Computed values

KNaTlPO$_{4}$ in I$\bar{4}$
functional: GGA-PBEsol
volume: 16 Å³/atom

Y$_{2}$SSe$_{2}$ in Cmcm, neutral point defect He$_\text{i}$, 30-atom supercell, elemental reference states
functional: r2SCAN+D3(BJ)
defect formation energy: 0.9 eV

Sr$_{2}$PdGa$_{10}$ in I4/mmm
functional: GGA-PBEsol
volume: 20 Å³/atom

AcLaS4 in Cm
functional: HSE
calculated smallest direct gap: 3.609 eV
hole mass (harmonic mean over directions): 0.639 m_e

Cu2CdSiS2Se2 in Fmm2, Sb substituting for Se, 1 in 8
functional: HISS
remark: doubtful
calculated widest gap near the Fermi level: 0.934 eV

HfZr3S6 in C2/m, (010) surface, 16.0 Å film
functional: r²SCAN
mean distance to the nearest neighbour: 2.516 Å
distance between the film's outermost nuclei: 14.53 Å
shortest distance between two atoms: 2.455 Å

Sn$_{3}$Te$_{2}$S$_{4}$, 2D form
functional: LDA
ionization energy: 6.1 eV

ordered Ga$_{2}$SiSe$_{0.5}$S$_{0.5}$ in I$\bar{4}$
functional: vdW-DF2
energy of formation: -0.3 eV/atom

Fe$_{6}$SiGe$_{2}$ in P$\bar{6}$2m
functional: HSEsol
density of states within about 0.2 eV of the Fermi level: 0.307 states/eV per atom
spin polarisation near the Fermi level: -12.82 %
largest spin moment on one atom: 2.883 μB

InAlS$_{3}$ in Cmc2$_{1}$, 2D form, 3-layer-thick film
functional: HISS
ionization energy: 8.0 eV

Nb$_{2}$Al in I4/mcm, point defect Zn$_\text{Al}$, 1-in-16 replacement
functional: HSE12
density of states within about 0.4 eV of the Fermi level: 0.455 states/eV per atom

TlMnVBr$_{6}$ in P312, neutral interstitial vanadium, 27-atom supercell, elemental reference states
functional: r2SCAN+rVV10
remark: doubtful: it includes the strain energy of another functional's geometry
defect formation energy: -1.0 eV

BaMg$_{4}$GeSi$_{2}$ in P4/mmm
functional: GGA-PBEsol
density of states within about 0.4 eV of the Fermi level: 0.186 states/eV per atom

KIrS$_{2}$, (11$\bar{2}$0)-oriented slab, about 11 Å thick, orientation given in the ordered crystal's axes, with cesium in place of the outermost potassium
functional: optPBE-vdW
ionization energy: 2.9 eV

MgAgF4 in P21/c
functional: HSE
density of states within about 0.4 eV of the Fermi level: 0.213 states/eV per atom

zinc-blende Si$_{0.5}$Ge$_{0.5}$, point defect Zn$_\text{Si}$, 1-in-27 replacement
functional: r²SCAN
lattice constant a: 5.549 Å
mean distance from the doped site to its 4 nearest neighbours: 2.415 Å
change in volume per atom: 0.188 %

CoPt$_{3}$Ni$_{3}$ in Imm2
functional: HSE
volume: 13 Å³/atom

WNi$_{3}$ in I4/mmm, (100) slab, thickness t = 3.5 Å
functional: optB86b-vdW
work function: 5.2 eV

Ca2LaAlN in P4/mmm, neutral La-on-Ca antisite, 30-atom cell
functional: HSE
density of states within about 0.4 eV of the Fermi level: 0.563 states/eV per atom

PdCuIn4 in I422, neutral Pd vacancy, 24-atom cell, from the pure elements
functional: WC
remark: doubtful: it includes the strain energy of another functional's geometry
defect formation energy: 1.6 eV

Ag$_{2}$Al in C2/m, (100) slab, thickness t = 19.8 Å
functional: OFR2
work function: 4.3 eV

RuCoNi$_{2}$Si$_{8}$ in I4/mmm
functional: r²SCAN
density of states within about 0.4 eV of the Fermi level: 0.275 states/eV per atom

Sc2RhPd in P4/mmm, (110) surface, 4.5 Å film
functional: r²SCAN
density of states within about 0.2 eV of the Fermi level: 0.604 states/eV per atom

Pt$_{3}$GaO$_{8}$ in R$\bar{3}$m, neutral point defect Ga$_\text{Pt}$, 24-atom supercell, elemental reference states
functional: r2SCAN+D3(BJ)
defect formation energy: -2.4 eV